crystal; space group; theory; result
FeSn2; Fddd; DFT (r2SCAN); "elastic tensor component C44 37.3 GPa; elastic tensor component C55 46.2 GPa; elastic tensor component C66 41.9 GPa"
Sr3RuN3; Cmcm; DFT (r2SCAN); K0 79 GPa
Ag2MgCoF6; P21/c; r2SCAN+U; spacing between the uppermost valence band and the next one of like spin 0.00 eV
C17H12O3S; P21; r2SCAN+rVV10; "H–O nearest-neighbor distance 0.99 Å; C–H nearest-neighbor distance 1.08 Å; C–O nearest-neighbor distance 1.22 Å; closest C–C contact distance 1.36 Å; C–S nearest-neighbor distance 1.76 Å"
Y2CuZn3; Pmm2; DFT (r2SCAN); "elastic tensor component C44 38.3 GPa; elastic tensor component C55 34.2 GPa; elastic tensor component C66 35.9 GPa"
LaYV2O8; I-4m2; DFT (r2SCAN); "average Bader charge of La 2.25 e; average Bader charge of Y 2.33 e; average Bader charge of V 2.26 e; average Bader charge of O -1.14 e"
BaPd8P2; C2/m; DFT (r2SCAN); "Vzz(Ba) 6.09 ×10²¹ V/m²; η of the EFG at Ba 0.64; absolute value of eQV_zz/h at the barium nucleus 34.7 MHz; highest-frequency Ba NQR line 18.5 MHz; Vzz(P) -2.84 ×10²¹ V/m²; η of the EFG at P 0.90"
Co8Ir; I4/mmm; DFT (r2SCAN); "ρ × λ (worst axis) 7.61 ×10⁻¹⁶ Ω m²; spin polarization P of the electric current 32 %"
Cd5Ga2Se8; I-4m2; r2SCAN+rVV10; energy offset between the first and second valence bands 0.00 eV
TlAgTe3; C2/c; r2SCAN + SOC; "hole-band spin splitting 0.00 meV; valence-band spin-splitting constant 0.00 eV Å; spin-orbit-induced spin splitting in the conduction band 0.00 meV; CB spin-splitting coefficient α 0.00 eV Å"
ordered Mg0.4Cd0.2Zn0.4Se; Imm2; r2SCAN+rVV10; "elastic tensor component C11 90.5 GPa; elastic tensor component C12 30.8 GPa; elastic tensor component C13 49.1 GPa; elastic tensor component C22 90.9 GPa; elastic tensor component C23 50.0 GPa; elastic tensor component C33 75.9 GPa"
Cs2LiTiF6; C2/m; r2SCAN+U; "E above hull 20 meV per atom; theoretical density 4.11 g cm⁻³"
NiAs-type VP; P63/mmc; DFT (r2SCAN); "real relative permittivity (n² − k²) at 633 nm 2.2; optical dielectric constant (imaginary part, 633 nm) 18"
Li2UTiS4; P2/m; hybrid DFT (HSE06); calculated Eg^dir 0.98 eV
CrPSe4; P-1; r2SCAN+rVV10; "elastic tensor component C45 1.1 GPa; elastic tensor component C46 0.0 GPa; elastic tensor component C56 -5.0 GPa"
Y2Co3Si5; Ibam; DFT (r2SCAN); density of states at the Fermi energy 0.46 per eV per atom
CaCo3Si7; R-3c; DFT (r2SCAN); average volume per atom 13.2 A^3/atom
Sr4Ni; Pm-3m; DFT (r2SCAN); ΔEf 0.04 eV per atom
Ag3BiF7; Cm; hybrid DFT (HSE06); "largest absolute integrated magnetization in any Ag atomic sphere 0.32 μB; largest absolute integrated magnetization in any F atomic sphere 0.16 μB"
La2Mg17; P63/mmc; DFT (r2SCAN); density of states at the Fermi energy 0.43 per eV per atom
Nb2Ni3S8; Pbam; DFT (r2SCAN); "Vzz(Nb) -6.89 ×10²¹ V/m²; η of the EFG at Nb 0.42; absolute value of eQV_zz/h at the niobium nucleus 53.3 MHz; highest-frequency Nb NQR line 8.75 MHz"
Pb3V4O3F19; Cc; r2SCAN+U; "V–O nearest-neighbor distance 1.55 Å; V–F nearest-neighbor distance 1.79 Å; Pb–F nearest-neighbor distance 2.38 Å"
C14H14CdN2O5S2; C2/c; hybrid DFT (HSE06); "calculated Eg^dir 4.16 eV; calculated band gap including spin-orbit coupling 4.16 eV"
Li8N2Se; I41md; DFT (r2SCAN); "elastic tensor component C11 114 GPa; elastic tensor component C12 19.6 GPa; elastic tensor component C13 26.1 GPa; elastic tensor component C33 103 GPa; elastic tensor component C44 35.9 GPa; elastic tensor component C66 33.9 GPa"